First-principles data

Crystal & Symmetry & System & Theory & Remark & Smallest HSE06 direct gap between the first and second conduction bands near the band edge (up to 5 eV) [eV] \\
\hline
Mg$_3$HgO$_4$ & Pmn2$_1$ & - & DFT-HSE06 & - & 2.37 \\
BaSb$_2$O$_6$ & P-31m & - & DFT-HSE06 & - & 2.87 \\
ScAlN$_2$ & Pmc2$_1$ & - & DFT-HSE06 & - & 0.30 \\
CaNb2O6 & P21/c & - & DFT-HSE06 & - & 0.01 \\
zinc-blende BeTe & - & carriers: electrons & DFT-HSE06 & - & 0.69 \\
ScInN$_2$ & Pna2$_1$ & - & DFT-HSE06 & - & 1.49 \\
CaCu$_2$O$_4$ & I4$_1$/a & - & DFT-HSE06 & - & 0.80 \\
Be$_2$GeSiN$_4$ & Pc & - & DFT-HSE06 & - & 0.35 \\
Zn$_3$Mo$_2$O$_9$ & P2$_1$/m & - & DFT-HSE06 & - & 0.08 \\
Ho$_3$GaO$_6$ & Cmc2$_1$ & - & DFT-HSE06 & without spin-orbit coupling & 1.10 \\
BaGa$_2$B$_2$O$_7$ & Cmcm & - & DFT-HSE06 & - & 1.97 \\
La$_4$Ga$_6$O$_{15}$ & Ima2 & - & DFT-HSE06 & - & 1.44 \\
GaAsO$_4$ & C222$_1$ & - & DFT-HSE06 & - & 2.70 \\
PrBi$_7$Zr$_6$O$_{24}$ & P1 & - & DFT-HSE06 & without spin-orbit coupling & 0.37 \\
NaTa$_3$O$_8$ & Ibam & carriers: electrons & DFT-HSE06 & - & 0.84 \\
CaTa2O6 & Pm-3 & - & DFT-HSE06 & - & 0.00 \\
InTa$_3$O$_9$ & P2$_1$/m & - & DFT-HSE06 & - & 0.25 \\
GaSb$_3$O$_6$ & Cmc2$_1$ & - & DFT-HSE06 & - & 0.14 \\
Zn$_2$GeSiN$_4$ & P2$_1$ & - & DFT-HSE06 & - & 2.38 \\
Ba$_2$InGaO$_5$ & Imma & - & DFT-HSE06 & - & 1.87 \\
pseudobrookite Sc$_2$TiO$_5$ & - & - & DFT-HSE06 & - & 0.00 \\
NdGa$_3$(BO$_3$)$_4$ & R32 & - & DFT-HSE06 & without spin-orbit coupling & 0.65 \\
PtGaO4 & I41md & - & DFT-HSE06 & without spin-orbit coupling & 0.69 \\
Ruddlesden-Popper SrHo$_2$Al$_2$O$_7$ & - & - & DFT-HSE06 & without spin-orbit coupling & 0.62 \\
Ruddlesden–Popper Ba$_3$Sn$_2$O$_7$ & - & - & DFT-HSE06 & - & 1.88 \\
CaB$_2$C$_6$ & Fmm2 & - & DFT-HSE06 & - & 0.41 \\
karrooite (MgTi2O5) & Cmcm & - & DFT-HSE06 & - & 0.14 \\
tetragonal DyNbO$_4$ & - & - & DFT-HSE06 & without spin-orbit coupling & 0.00 \\
Zn2InGaO5 & P63/mmc & - & DFT-HSE06 & - & 0.43 \\
MgTiN$_2$ & R-3m & - & DFT-HSE06 & - & 2.73 \\
ScGaN$_2$ & Pmc2$_1$ & - & DFT-HSE06 & - & 1.16 \\
ZnBeO2 & I-42d & - & DFT-HSE06 & - & 2.76 \\